First-principles data

monoclinic ZrO2 [P21/c, #14], aluminum-nitrogen pair (Al_Zr–N_O), charge +3, spin 1/2, on the O site with 3 Zr at a mean 2.09 Å, about C1 symmetry, nucleus: Zr with 7 O at 2.07 to 2.31 Å, 3.23 Å from the atom with the most spin by r2SCAN on HSE06 geometries (remark: the isotropic part lacks core polarization; in a test radical the isotropic part was over 25% off the all-electron value) -> ⁹¹Zr anisotropic hyperfine coupling constant b (A∥ = a + 2b) -3.27 MHz